{"compound": "amorphous oxide with a metal composition of In:Ga:Zn = 3:2:1", "system": "13 O atoms (those within 4 Å of the defect) at an O vacancy holding one H (charge -1; as H on metal; the missing O was bonded to 3 In and 1 Ga; nearest metals Ga at 2.0 Å, In at 2.3 Å, In at 2.3 Å, In at 2.8 Å and Zn at 3.5 Å)", "method": "r2SCAN", "remark": "not checked against measurements; a learned potential made the glass; it may ionize in a larger cell; metals trap two of the electrons, and in HSE06 such forms are almost never as stable as charge +1; includes a lasting rearrangement of the glass; without the cell's charged background, about 0.2 eV higher per unit of positive charge", "mean O 1s binding energy shift in the initial-state approximation, relative to the same atoms without the defect [eV]": -0.02}
{"compound": "the gas-phase dissociative ionization e⁻ + NH2Cl → NHCl⁺ + H + 2 e⁻", "method": "CCSD(T)//ωB97X-D3(BJ)", "remark": "not checked against measurements; a ground state's spin is unsure", "0 K thermochemical limit for the reaction [eV]": 14.39}
{"compound": "reaction TaCl₅(OH₂)(g) → TaCl₄(OH₂)(g) + Cl(g)", "method": "r2SCAN-D4//ωB97X-D3(BJ)", "remark": "not checked against measurements", "BDE(0 K) [eV]": 3.87}
{"compound": "gas-phase dissociation SiCl2(NHtBu) → SiCl(NHtBu) + Cl", "method": "PBE0-D3(BJ)//ωB97X-D3(BJ)", "remark": "not checked against measurements", "BDE(0 K) [eV]": 2.85}
{"compound": "amorphous oxide with a metal composition of In:Ga:Zn = 2:2:1", "system": "Ga atom (bonded to 4 O; 3.45 Å from the defect) at interstitial H (charge -1; as H on metal; nearest metals Zn at 1.6 Å, In at 2.0 Å, In at 3.3 Å, Ga at 3.4 Å and In at 3.6 Å)", "method": "LAK on r2SCAN geometries", "remark": "such values missed their lab check; a learned potential made the glass; usually not the lowest form at this charge; includes a lasting rearrangement of the glass; the sign means little, as η is near 1", "⁷¹Ga quadrupole coupling C_Q (eQV_zz/h) [MHz]": -17.7}
{"compound": "aqueous-phase complexation reaction WO₂(OH)₂(H₂O)₂ + C₄H₆O₆ ⇌ WO(C₄H₄O₆)(OH)₂(H₂O) + 2 H₂O", "system": "ligand, in any protonation state: L-tartrate", "method": "ωB97M-V/SMD//B3LYP-D4 with 12 explicit outer waters", "remark": "not checked against measurements, and ωB97M-V/SMD's mean absolute error on binding constants is 1.8 log units", "log K at 25 °C": 2.8, "standard-state reaction Gibbs free energy (25 °C) [kJ mol⁻¹]": -16.1}
{"compound": "ferroelectric orthorhombic (Pca2_1) Hf₀.₅Zr₀.₅O₂(001) sandwiched between RhAl(110) electrodes under short-circuit conditions", "system": "8 cation planes thick, ordered alloy, CsCl-type RhAl strained to fit the film, abrupt single-domain model, polarization counted from cubic fluorite, polarized from bottom to top, with one O moved from the film's outermost layer into the electrode at the bottom interface, one per 79 Å², neutral cell", "method": "RPBE on r2SCAN+rVV10 geometries", "remark": "not checked against measurements; an electrode reconstructed; an unfinished lab check has two electrodes in the wrong order", "energy to remove that O from the film and insert it into the electrode [eV]": 1.59}
{"compound": "gas-phase electron-impact dissociative ionization CrI + e⁻ → Cr⁺ + I + 2e⁻", "method": "PBE0-D3(BJ)//ωB97X-D3(BJ)", "remark": "not checked against measurements; includes a large, rough spin-orbit shift", "0 K thermochemical limit for the reaction [eV]": 9.67}
{"compound": "pristine C54-TiSi₂(001)", "system": "HfCl4 adsorbed on a full inhibitor layer of ethanol (bound by EtOH → C2H5O* + H*; 5.1 per nm²), less one molecule per cell,, 1.57 nm² cell", "method": "rev-vdW-DF2//r2SCAN+rVV10", "remark": "not checked against measurements; the slab has a lower form", "adsorption energy for molecular (undissociated) adsorption, negative if favorable [eV]": -0.50}
{"compound": "Nb(110) with 3.3 F/nm² on the terrace", "system": "etch step *NbF2 + *F → NbF3(g) (the Nb is an adatom, and takes F from the terrace), 1.23 nm² cell", "method": "transition-state theory on r2SCAN+rVV10", "remark": "not checked against measurements; the products lie above the transition state", "log10 of the rate coefficient for barrier crossing in s⁻¹ at 25 °C": 0.7, "log10 of the rate coefficient for barrier crossing in s⁻¹ at 250 °C": 6.0, "log10 of the rate coefficient for barrier crossing in s⁻¹ at 600 °C": 8.8}
{"compound": "dissociation of adsorbed W(C₆H₆) into adsorbed W and adsorbed C₆H₆ on the Si-terminated (112) surface of tetragonal WSi₂", "method": "harmonic transition-state theory on RPBE//rev-vdW-DF2", "remark": "only an estimate, as no saddle converged", "log10 of the forward rate coefficient in s⁻¹ at 200 °C": -5.4, "log10 of the forward rate coefficient in s⁻¹ at 300 °C": -2.2, "log10 of the forward rate coefficient in s⁻¹ at 400 °C": 0.1, "log10(k_rev/s⁻¹) at 300 °C, per site at unit coverages": 13.1}
{"compound": "Mo(110) with 0.9 F/nm² on the terrace", "system": "etch step *MoOF3 + *F → MoOF4(g) (the Mo is an adatom, and takes F from the terrace), 1.12 nm² cell", "method": "rev-vdW-DF2//r2SCAN+rVV10", "remark": "not checked against measurements; other bonds change too", "ΔE_rxn (to separated products) [eV]": 4.09, "surface reaction energy before product desorption [eV]": -0.12, "desorption energy of the gaseous reaction product [eV]": 4.22, "desorption energy of the gaseous product relative to its most stable adsorbed state found [eV]": 3.61}
{"compound": "monoclinic-phase HfO₂(010) capacitor with W(110) electrodes and 5.6 excess O atoms per nm²", "system": "model's 7 W atoms bonded to eight W and two O in the electrode in a stack", "method": "PBEsol on r2SCAN geometries", "remark": "atoms' shifts narrowly missed their lab check; one small model of the interface", "mean W 4f binding energy minus its electrode-interior mean in the initial-state picture [eV]": 0.34, "min. initial-state W 4f BE shift vs. the mean BE inside the electrode [eV]": 0.10, "max. initial-state W 4f BE shift vs. the mean BE inside the electrode [eV]": 0.62}
{"compound": "amorphous oxide with a metal composition of In:Ga:Zn = 1:3:6", "system": "O atom (neighbours Ga at 1.92 Å (which has 4 O), Zn at 1.99 Å (4 O), Zn at 2.01 Å (4 O), Zn at 2.07 Å (4 O); 2.55 Å from the defect) at an O vacancy (charge +2; the missing O was bonded to 4 Zn; nearest metals Zn at 2.2 Å, Zn at 2.3 Å, Zn at 2.5 Å, Zn at 2.6 Å and Zn at 2.7 Å)", "method": "LAK with a full core hole on r2SCAN geometries", "remark": "such values missed their lab check; a learned potential made the glass", "change in oxygen K-edge X-ray absorption onset energy from that of the same atom without the defect [eV]": -0.42, "change in oxygen K-edge X-ray absorption centroid energy from that of the same atom without the defect [eV]": 0.06}
{"compound": "reaction Ni(CH3NC(CH3)NCH2)(Me-amd)* → Ni(Me-amd)* + CH3NC(CH3)NCH2* on Al/Ni-terminated NiAl(110)", "system": "Me-amd: N,N'-dimethylacetamidinate", "method": "RPBE//rev-vdW-DF2", "energy barrier for the surface reaction from the adsorbed initial state [eV]": 0.12}
{"compound": "GaP", "space_group": "P6₃mc", "system": "shear displacement of 1/3[1̄21̄0] across the (101̄0) slip plane, between atomic planes 1.11 Å apart, between its closer planes", "method": "r2SCAN", "magnitude of the slip vector [Å]": 3.842}